crystal	system	functional	remark	valence band offset (this phase's VBM minus the wurtzite film's, aligned on the anions) [eV]	lowest unoccupied eigenvalue with the wurtzite film's set to zero (anion alignment) [eV]
AlN in the flat-layer P6_3/mmc-type hexagonal structure (planarity imposed), with Mg on 25% and Ta on 12.5% of cation sites	in-plane cell vectors of the wurtzite phase's (0001) plane scaled by -3% biaxial strain, one special quasi-random Al$_{30}$Mg$_{12}$Ta$_6$N$_{48}$ cell	HSE06 on r2SCAN+rVV10 geometries	not checked against measurements	0.27	-0.59
AlN in the flat-layer P6_3/mmc-type hexagonal structure (planarity imposed), with Zn on 16.7% and Si on 16.7% of cation sites	in-plane cell vectors of the wurtzite phase's (0001) plane scaled by 0% biaxial strain, one special quasi-random Al$_{32}$Zn$_8$Si$_8$N$_{48}$ cell	HSE06 on r2SCAN+rVV10 geometries	not checked against measurements	0.47	0.46
layered hexagonal (held flat) AlN with Si on 6.25% of the cation sites and compensating vacancies on 2.08% of the cation sites	clamped to the wurtzite phase's (0001) plane at -2% biaxial strain, one quasi-random Al44Si3N48 cell	HSE06 on r2SCAN+rVV10 geometries	not checked against measurements	-0.04	0.54
AlN in the flat-layer P6_3/mmc-type hexagonal structure (planarity imposed), with Ca on 16.7% and Ti on 16.7% of cation sites	in-plane cell vectors of the wurtzite phase's (0001) plane scaled by +2% biaxial strain, one special quasi-random Al$_{32}$Ca$_8$Ti$_8$N$_{48}$ cell	HSE06 on r2SCAN+rVV10 geometries	not checked against measurements	0.47	-0.55